Crystal & Space group & System & Functional & Result \\
\hline
Au$_{2}$PRbSe$_{4}$ (010) surface & I222 & 12.0 Å slab & HISS & electron affinity 3.2 eV \\
AgCd2AlS4 & I-42m & - & r²SCAN-L & theoretical electronic band gap 1.6 eV \\